Simulation summary

When Ga2Zn9Sc3 (No. 71) is calculated with DFT-r2SCAN, the interband imaginary permittivity ε″ at 0.5 eV is 87, the interband imaginary permittivity ε″ at 0.75 eV is 60, the interband imaginary permittivity ε″ at 1 eV is 39, the interband imaginary permittivity ε″ at 1.25 eV is 26, the interband imaginary permittivity ε″ at 1.5 eV is 23 and the interband imaginary permittivity ε″ at 2 eV is 18.